Computed values

compound; symmetry; functional; result
CrZrNbO6; P42nm; r2SCAN+U; "energy above hull 40 meV/atom; density 5.31 g/cm³"
CuV₂O₆ (copper vanadium oxide); No. 2; DFT (r2SCAN); "elastic constant (C44) 32.3 GPa; elastic constant (C55) 50.5 GPa; elastic constant (C66) 26.8 GPa; elastic constant (C14) 38.8 GPa; elastic constant (C15) -18.3 GPa; elastic constant (C16) 3.3 GPa"
ScNiCuSn; F-43m; DFT (r2SCAN); "electrons per atom (filled shells, Sc 3d) 2.1; band centre from the Fermi level (filled shells, Sc 3d) -2.34 eV; electrons per atom (filled shells, Ni 3d) 9.0; band centre from the Fermi level (filled shells, Ni 3d) -1.76 eV; electrons per atom (filled shells, Cu 3d) 9.7; band centre from the Fermi level (filled shells, Cu 3d) -3.58 eV"
intermetallic LaYIn; No. 194; DFT (r2SCAN); "colour CIELAB (L*) 77; colour CIELAB (a*) 2; colour CIELAB (b*) 3; colour CIELAB (C*) 3"